- lithium barium antimonide Li<sub>4</sub>Ba<sub>3</sub>Sb<sub>4</sub> (space group Immm), valence-band holes: HSE06+SOC maximum PF/τ at 300 K 7.1 ×10¹⁰ W/(m K² s), maximum PF/τ at 600 K 17 ×10¹⁰ W/(m K² s), maximum PF/τ at 900 K 22 ×10¹⁰ W/(m K² s)
- elpasolite F<sub>6</sub>HoKRb<sub>2</sub> (space group Fm-3m): r2SCAN (remark: has imaginary modes) min. phonon freq. (imag. as negative) -91 1/cm, maximum phonon wavenumber 518 1/cm
- TiP2O6F2 (space group P-3m1): r2SCAN+rVV10 cell volume per atom 12.5 Å³ per atom
- CaFe2O4-type In<sub>2</sub>O<sub>4</sub>Sr: r2SCAN (remark: without LO-TO splitting) top zone-centre optical mode 604 1/cm
- calcium scandium niobium oxide Ca<sub>2</sub>ScNbO<sub>6</sub> (space group P2<sub>1</sub>/c): r2SCAN centroid of the Ca-projected phonon DOS 206 1/cm, centroid of the Sc-projected phonon DOS 290 1/cm, centroid of the Nb-projected phonon DOS 251 1/cm, centroid of the O-projected phonon DOS 407 1/cm
- Ca<sub>4</sub>SSb<sub>2</sub> (space group I-42d): r2SCAN+rVV10 and r2SCAN Raman shift of the strongest line 210 1/cm, percentage of the total Raman spectral area in the strongest line 35, Raman scattering efficiency S of the strongest mode 2100 ×10⁻⁹ per cm per sr, Raman efficiency (total) 6000 ×10⁻⁹ per cm per sr, average high-frequency dielectric constant ε<sub>∞</sub> 8.08
- hafnium niobium carbide Hf<sub>2</sub>NbC<sub>3</sub> (space group P-3m1): r2SCAN pressure derivative of the highest mode frequency 2.9 cm-1/GPa, mode gamma of the highest-energy phonon 1.20, minimum mode Grüneisen parameter for frequencies at or above 50 cm-1 1.16, bulk modulus of elasticity 268 GPa
- O<sub>3</sub>SY<sub>3</sub> (space group R-3), valence-band holes: r2SCAN+SOC (remark: The undoped crystal's own electrons and holes change the coefficient by 10 μV/K or more up to 10¹⁸ per cm³ at 600 K and up to 10¹⁹ at 900 K, and the second set's often at heavier doping and lower temperature too. Those values, of which some even have their sign reversed, hang on the gap, and on giving electrons and holes the same relaxation time. r2SCAN usually makes a gap too narrow. HSE06 gives these bands a gap of 1.39 eV) thermopower at 600 K for a doping level of 1e+18 cm⁻³ 780 uV/K, thermopower at 600 K for a doping level of 1e+19 cm⁻³ 598 uV/K, thermopower at 600 K for a doping level of 1e+20 cm⁻³ 400 uV/K, thermopower at 600 K for a doping level of 1e+21 cm⁻³ 197 uV/K
- Li<sub>3</sub>S<sub>3</sub>Sb (space group Pna2<sub>1</sub>): r2SCAN calculated nonpolar reference bandgap 2.50 eV
- titanium germanide Ti<sub>2</sub>Ge (space group P-62m): r2SCAN TCR at 300 K 0.39 % per K, electrical resistivity at 77 K 3.7 μΩ cm, ρ<sub>wire</sub> (8 nm, 300 K, best of three axes) 22 μΩ cm, current-weighted MFP at 300 K 6.8 nm, Drude lifetime τ<sub>D</sub> at T = 300 K 19 fs, κ<sub>e</sub> (Wiedemann–Franz, 300 K) 20 W m-1 K-1
- HgCdSe2 (space group Cm): HSE06+SOC ratio of electrical conductivity to relaxation time along the highest-conductivity axis at 300 K without doping 3.7e-05 ×10¹⁸ per Ω m s, ratio of electrical conductivity to relaxation time along the highest-conductivity axis at 600 K without doping 0.019 ×10¹⁸ per Ω m s, ratio of electrical conductivity to relaxation time along the highest-conductivity axis at 900 K without doping 0.20 ×10¹⁸ per Ω m s, second-largest principal value of intrinsic σ/τ at 300 K 3.5e-05 ×10¹⁸ per Ω m s, second-largest principal value of intrinsic σ/τ at 600 K 0.019 ×10¹⁸ per Ω m s, second-largest principal value of intrinsic σ/τ at 900 K 0.19 ×10¹⁸ per Ω m s
- strontium bismuth oxide Sr<sub>4</sub>BiO<sub>6</sub> (space group R-3c): r2SCAN mean onsite force constant of the strontium atoms 104 N/m, mean onsite force constant of the bismuth atoms 312 N/m, mean onsite force constant of the oxygen atoms 86 N/m
- rhombohedral ClOY: r2SCAN and r2SCAN+rVV10 static dielectric constant ε<sub>0</sub> 7.5
- copper germanide CuGe (space group P6<sub>3</sub>/mmc): r2SCAN ħΩ_p 8.7 eV, rms Fermi velocity 1.17 ×10⁶ m/s, spin-summed Fermi-level DOS 0.32 per eV per atom, electron–phonon coupling constant λ 0.61, electron-phonon coupling parameter for transport 0.66, phonon energy at which the cumulative transport electron-phonon coupling reaches half its total 8.8 meV
- ordered Cd<sub>0.75</sub>Zn<sub>0.25</sub>S (space group P-43m), valence-band holes: HSE06+SOC thermopower at 300 K for a doping level of 1e+18 cm⁻³ 587 uV/K, thermopower at 300 K for a doping level of 1e+19 cm⁻³ 391 uV/K, thermopower at 300 K for a doping level of 1e+20 cm⁻³ 209 uV/K, thermopower at 300 K for a doping level of 1e+21 cm⁻³ 74 uV/K
- B<sub>2</sub>CrGaO<sub>6</sub> (space group R-3): r2SCAN+U energy above the convex hull 0.0 meV per atom, theoretical density 4.61 g/cc
- AsGeP (space group C2): r2SCAN+rVV10 centroid of the Ge-projected phonon DOS 194 1/cm, centroid of the As-projected phonon DOS 167 1/cm, centroid of the P-projected phonon DOS 285 1/cm
- Ba2TiSi2O8 (space group P4bm), holes: HSE06+SOC thermopower at 300 K for a doping level of 1e+18 cm⁻³ 756 uV/K, thermopower at 300 K for a doping level of 1e+19 cm⁻³ 557 uV/K, thermopower at 300 K for a doping level of 1e+20 cm⁻³ 359 uV/K, thermopower at 300 K for a doping level of 1e+21 cm⁻³ 158 uV/K
- BaGeTe₂ (space group C2/c): r2SCAN+rVV10 (remark: without LO-TO splitting) top zone-centre optical mode 164 1/cm
- quadruple perovskite Cu<sub>3</sub>Fe<sub>4</sub>O<sub>12</sub>Tm: r2SCAN+U centroid of the Tm-projected phonon DOS 69 1/cm, centroid of the Cu-projected phonon DOS 269 1/cm, centroid of the Fe-projected phonon DOS 256 1/cm, centroid of the O-projected phonon DOS 443 1/cm
- As<sub>4</sub>Cd<sub>2</sub>GeSn (space group I-4): r2SCAN+SOC (remark: The undoped crystal's own electrons and holes change the coefficient by 10 μV/K or more up to 10¹⁸ per cm³ at 300 K, up to 10¹⁹ at 600 K and up to 10²⁰ at 900 K, and the second set's often at heavier doping and lower temperature too. Those values, of which some even have their sign reversed, hang on the gap, and on giving electrons and holes the same relaxation time. r2SCAN usually makes a gap too narrow. HSE06 gives these bands a gap of 0.39 eV) intrinsic S at T = 300 K (DOS scattering model) -69 uV/K, intrinsic S at T = 600 K (DOS scattering model) -27 uV/K, intrinsic S at T = 900 K (DOS scattering model) -20 uV/K
- S<sub>2</sub>Sc<sub>2</sub>Te (space group Immm), at a temperature of 300 K: r2SCAN+rVV10 phonon thermal conductivity (κ<sub>ph</sub>) 7.1 W m-1 K-1, isotopically pure lattice thermal conductivity 7.3 W m-1 K-1, lattice contribution to the thermal conductivity with 100 nm grains 4.2 W m-1 K-1, phononic thermal diffusivity 4.7 mm²/s, isochoric heat capacity per unit volume 1.53 MJ/(m³ K), specific-heat-weighted anharmonic phonon linewidth in percent of frequency 3.3
- AsP<sub>3</sub> (space group Pm), at a temperature of 300 K: r2SCAN+rVV10 phonon thermal conductivity (κ<sub>ph</sub>) 10 W m-1 K-1, isotopically pure lattice thermal conductivity 10 W m-1 K-1, lattice contribution to the thermal conductivity with 100 nm grains 8.0 W m-1 K-1, phononic thermal diffusivity 4.9 mm²/s, isochoric heat capacity per unit volume 2.07 MJ/(m³ K), specific-heat-weighted anharmonic phonon linewidth in percent of frequency 1.2
- Fe<sub>3</sub>O<sub>16</sub>P<sub>2</sub> (space group P-1): r2SCAN+U+rVV10 and HSE06 (remark: has imaginary modes) optical permittivity ε<sub>opt</sub> 2.70, RI 1.64, refractive index anisotropy (Δn) 0.225, sub-bandgap reflectance 0.059, electronic polarizability 24.7 Å³ per formula unit, highest polar LO phonon frequency 1601 1/cm